Simulation summary

Crystal  Case  Method  Remark  Result
bare molybdenum(110)  reaction MoCl5 → MoCl4* + Cl* at a full inhibitor layer of 1-hexyne (bound by BuCCH → C6H9* + ½ H2; 5.9 per nm²), less one molecule per cell,, simulation cell cross-section 1.54 nm²  optB88-vdW//r2SCAN+rVV10  not checked against measurements; other bonds change too; the inhibitors move aside, over an unknown barrier  reaction energy from the separated reactants to the adsorbed products -1.77 eV
bare tungsten(110)  reaction imidazole → C3H3N2* + H* (by C-H scission), simulation cell cross-section 1.13 nm²  RPBE//r2SCAN+rVV10  not checked against measurements  ΔE_r for forming the adsorbed products from the non-interacting reactants, with the surface annealed -1.33 eV
amidine formation on Ni(111) via Me-amd(ad) + H2O(ad) → HMe-amd(ad) + OH(ad)  HMe-amd: N,N'-dimethylacetamidine, Me-amd: N,N'-dimethylacetamidinate  rev-vdW-DF2  not checked against measurements  surface reaction energy ΔE, each adsorbate in its own cell -0.19 eV
amorphous HfO2 with 6.7 OH/nm²  reaction O-H* + HfCp(OMe)3 → O-Hf(C5H5)(OMe)2* + MeOH (HfCp(OMe)3 = (cyclopentadienyl)trimethoxohafnium), simulation cell cross-section 1.19 nm²  rev-vdW-DF2//r2SCAN+rVV10  not checked against measurements; includes a surface proton's move; one patch of a glass that a learned potential made  reaction energy from the separated reactants to the adsorbed products -1.52 eV; overall energy change of reaction from isolated reactants to isolated products -1.11 eV; desorption energy E_des of the gas-phase product 0.41 eV
surface reaction RhI* → Rh* + I* on the Si-terminated MnP-type RhSi(011) surface (axes b < a < c)  -  r2SCAN+rVV10//rev-vdW-DF2  this method puts whole depositions too far uphill  surface reaction energy ΔE, each adsorbate in its own cell 0.68 eV
bare platinum(111)  reaction Ru(tmm)(CO)3 → Ru(tmm)(CO)2* + CO* (Ru(tmm)(CO)3 = tricarbonyl(trimethylenemethane)ruthenium), simulation cell cross-section 1.07 nm²  RPBE//r2SCAN+rVV10  not checked against measurements; its electronic state is in doubt  ΔE_r for forming the adsorbed products from the non-interacting reactants, with the surface annealed -1.19 eV
PtSi(011) surface reaction cyclo[CCH2CHCHCHCHCHCH]* → cyclo[CCH2CCHCHCHCHCH]* + H* (silicon termination, unit cell with b < a < c)  -  rev-vdW-DF2  not checked against measurements  surface reaction energy ΔE, each adsorbate in its own cell 0.36 eV
CH3Br* → CH3* + Br* on the Si-terminated (10-11) surface of hexagonal MoSi2  -  RPBE//rev-vdW-DF2  not checked against measurements; the surface itself rearranges  surface reaction energy ΔE, each adsorbate in its own cell -1.55 eV
scission of surface-bound CH3CH(CH3)NCCHNC(C)CH3 into surface-bound CH3CH(CH3)NCCHN and CH3CC on the Al/Co termination of CoAl(110)  -  optB88-vdW//rev-vdW-DF2  not checked against measurements  surface reaction energy ΔE, each adsorbate in its own cell 0.03 eV
the reaction SiF2* → SiF* + F* on Ni-terminated δ-Ni2Si(100) (axes b < a < c)  -  RPBE//rev-vdW-DF2  not checked against measurements  surface reaction energy ΔE, each adsorbate in its own cell 0.38 eV
surface-fluorinated bixbyite-type Y2O3(111) with 3.1 F atoms/nm² in bridging positions  etch step HBr(g) → Br (on 3 Y) + H (on 1 O) (HBr splitting its H-Br bond, starting over Y and O), supercell cross-section 1.94 nm²  rev-vdW-DF2//r2SCAN+rVV10  not checked against measurements  ΔE_rxn from isolated reactants to product -2.60 eV
surface-mediated loss of the CH3CH(CH2)CH3 ligand, Cu(CH3CH(CH2)CH3)* → Cu* + CH3CH(CH2)CH3*, on Al-terminated θ-CuAl2(001)  -  rev-vdW-DF2  this method puts whole depositions too far uphill; the surface itself rearranges  surface reaction energy ΔE, each adsorbate in its own cell -0.07 eV
bare copper(111)  reaction HfCp(NMe2)3 → C11H22HfN3* + H* (by C-H scission; HfCp(NMe2)3 = (cyclopentadienyl)tris(dimethylamido)hafnium) at a full inhibitor layer of ethanol (bound by EtOH → C2H5O* + ½ H2; 4.7 per nm²), simulation cell cross-section 1.48 nm²  r2SCAN+rVV10  not checked against measurements; a product has no bond to the surface, and might desorb; the inhibitors move aside, over an unknown barrier  reaction energy from the separated reactants to the adsorbed products 0.61 eV
amorphous Si3N4 with 4.3 NH2 and 4.3 NH per nm²  reaction N-H* + RuCpEt(CO)2 → N-RuEt(CO)2* + CpH (RuCpEt(CO)2 = dicarbonyl(cyclopentadienyl)(ethyl)ruthenium), 1.16 nm² cell  r2SCAN+rVV10  not checked against measurements; its edge-sharing tetrahedra may be unusually reactive; one patch of a glass that a learned potential made; the slab has a lower form  reaction energy from the separated reactants to the adsorbed products 0.45 eV; overall energy change of reaction from isolated reactants to isolated products 1.13 eV; desorption energy E_des of the gas-phase product 0.67 eV
the reaction Al(CH3)3* → Al(CH3)2* + CH3* on Rh(111)  -  RPBE//rev-vdW-DF2  this method puts whole depositions too far uphill  surface reaction energy ΔE, each adsorbate in its own cell -0.15 eV
otherwise clean Ge(001)-2×1 with one B atom as the first atom's dimer partner  reaction Cl* + H* → HCl(g) (recombinative desorption) at neighbouring atoms of two dimers in one row (Ge-Cl and Ge-H), periodic surface cell, 2.56 nm²  r2SCAN+rVV10  not checked against measurements  reaction energy ΔE_r to the isolated products 1.80 eV; surface reaction energy excluding product desorption 1.56 eV; desorption energy E_des (gaseous product) 0.24 eV